Q: What does r²SCAN+rVV10 give for Cs5SrBr6 [C2/m]?
A: The formation energy per atom is -1.94 eV/atom.

Q: What does r²SCAN+rVV10 shifted to the HSE06 gap give for C₁₇H₁₂BrF₅N₂ [P1, no. 1]?
A: The optical absorption edge at 1 μm⁻¹ (direct transitions only) is 4.59 eV, the calculated excess of the optical onset over the energy gap is 0.06 eV, the optical absorption edge at 10 μm⁻¹ (direct transitions only) is 5.26 eV, the α at 589 nm (direct transitions only) is 0.00 per μm and the ideal PCE at 0.5 μm absorber thickness (direct transitions only) is 0.0 %.

Task: estimate the r2SCAN result for Ti4Ru3Ga [P4/mmm].
Answer: Ga-site V_zz -1.49 ×10²¹ V/m², (V_xx − V_yy)/V_zz at the Ga site 0.00, magnitude of the Ga quadrupole coupling constant 6.14 MHz and highest zero-field quadrupole resonance frequency of the Ga nuclei 3.07 MHz

Task: estimate the r2SCAN result for IrMg₂Ni [Fm-3m, no. 225].
Answer: volume 14.2 Å^3/atom

Q: What does r²SCAN+rVV10 give for Rb3AsBr6 [P21/c]?
A: The ΔE(VB1–VB2) is 0.00 eV.

Task: estimate the r²SCAN shifted to the HSE06 gap result for Sr4Hf3O10 [I4/mmm].
Answer: optical absorption edge at 1 μm⁻¹ (direct transitions only) 5.88 eV, calculated excess of the optical onset over the energy gap 0.59 eV, optical absorption edge at 10 μm⁻¹ (direct transitions only) 6.22 eV, α at 589 nm (direct transitions only) 0.00 per μm and ideal PCE at 0.5 μm absorber thickness (direct transitions only) 0.0 %

Q: What does r²SCAN+U shifted to the HSE06 gap give for Mo₅O₈Sn [P2₁/c, no. 14]?
A: The zero-frequency electronic refractive index is 3.52, the electronic dielectric constant is 12.4, the index of refraction n for 589 nm light is 2.97, the Δn(λ → ∞) is 0.154, the optical birefringence at 589 nm is 0.285 and the optical absorption edge at 1 μm⁻¹ (direct transitions only) is 0.54 eV.

Task: estimate the r2SCAN result for GeRu₃Sc₃Si₂ [P-62m, no. 189].
Answer: interband part of Im ε(ω) at a photon energy of 3 eV 22 and interband part of Im ε(ω) at a photon energy of 5 eV 8.3

Task: estimate the r2SCAN result for Ba₂FeS₃ [Pnma, no. 62].
Answer: average spin moment per Fe atom including induced moments 3.94 μ_B

Task: estimate the r²SCAN+rVV10 result for C₉H₉ClO₃ [P2₁, no. 4].
Answer: electron effective mass m_e* along the b direction 4.2 m₀, electron effective mass at 10° from the normal to the bc plane 23 m₀ and electron mass 10° off the c-axis 43 m₀

Q: What does r2SCAN give for MoNb₂Ta₄ [P-1, no. 2]?
A: The spectral width of the hyperbolic regime is 0.00 eV and the ⟨ε_2^inter⟩ (800–2500 nm) is 29.

Q: What does r²SCAN+rVV10 give for CdH₁₀C₈O₁₂ [P-1, no. 2]?
A: The elastic constant C24 is 12.9 GPa, the elastic constant C25 is -5.4 GPa, the elastic constant C26 is -26.5 GPa, the elastic constant C34 is 12.9 GPa, the elastic constant C35 is 5.2 GPa and the elastic constant C36 is -1.7 GPa.

Q: What does r2SCAN give for Ca₂Ge₄IrRh [Amm2, no. 38]?
A: The interband part of Im ε(ω) at a photon energy of 3 eV is 10 and the interband part of Im ε(ω) at a photon energy of 5 eV is 8.1.

Q: What does r2SCAN give for Co₂ZnZr₈ [C2/m, no. 12]?
A: The average Zr Bader charge is 0.76 e, the average Co Bader charge is -2.20 e and the average Zn Bader charge is -1.71 e.

Q: What does r2SCAN give for In₃LaPt₃ [P6₃/m, no. 176]?
A: The bare conduction-electron plasma energy E_p is 3.06 eV, the minimum principal-axis bare plasma energy ħω_p,min is 2.56 eV, the lowest plasmon energy is 11.25 eV, the plasmonic FOM (−Re ε/Im ε) at 633 nm is 0.30, the percentage of solar radiation absorbed by an opaque slab is 40 % and the T_lum (film thickness 10 nm) is 32 %.

Task: estimate the r²SCAN+rVV10 result for AsLa₆S₂Te₃ [C2/m, no. 12].
Answer: occupied S 3p band center relative to the Fermi level -4.68 eV